When TaLi3S4 (space group I-42m, no. 121) is calculated with G0W0 from r²SCAN, the computed difference between the direct and fundamental G0W0 band gaps without excitonic effects is 0.19 eV.

We ran HSE06 on CuLi4NCl2 (space group Immm, no. 71) and found that its computed minimum vertical gap between the valence and conduction bands is 2.53 eV, its crystal density is 2.34 g/cc and its energy above the convex hull of competing phases is 13 meV atom⁻¹.

When C2H3O2Br (space group P21, no. 4) is calculated with r²SCAN+D4, the computed energy gap is 3.61 eV.

We ran DD-r²SCANH with spin-orbit coupling on CeLa2O5 (space group C2/c, no. 15) and found that its offset of the lowest direct gap above the band gap computed with DD-r²SCANH is 0.03 eV.